{"formula": "cubic InP (indium phosphide)", "sg": "#216", "case": "In-site Ge at the 90° P-core Shockley partial, Burgers vector 1/6⟨112⟩, line along ⟨110⟩, glide plane (111), core structure: glide set, with the double-period reconstruction, one defect per 16.7 Å of line", "xc": "r²SCAN", "nearest-neighbor distance of Ge in bulk, q = +1 [Å]": 2.38, "net charge on the germanium atom from Löwdin population analysis, for the bulk defect with total charge +1 [e]": 0.35}
{"formula": "cubic GaAs (gallium arsenide)", "sg": "#216", "case": "Ge_As substitutional defect in the As core of a pure-edge Lomer dislocation, Burgers vector 1/2⟨110⟩, line along ⟨110⟩, glide plane (001), core structure: 5/7 ring, one defect per 16.0 Å of line", "xc": "r²SCAN", "remark": "the crystal between the cell's cores is strongly sheared", "nearest-neighbor distance of Ge in bulk, q = -1 [Å]": 2.40, "net charge on the germanium atom from Löwdin population analysis, for the bulk defect with total charge -1 [e]": -0.16}
{"formula": "cubic Si (silicon)", "sg": "#227", "case": "Ge substituting for Si at the vacancy-type Frank partial dislocation, Burgers vector 1/3⟨111⟩, line along ⟨110⟩, fault plane (111), core structure: 5/7 ring, with every atom fourfold, one defect per 15.4 Å of line", "xc": "r²SCAN", "nearest-neighbor distance of Ge in bulk, q = 0 [Å]": 2.39, "net charge on the germanium atom from Löwdin population analysis, for the bulk defect with total charge 0 [e]": -0.08, "defect-induced volume change upon relaxation in the bulk, charge 0 [Å³]": 2.2}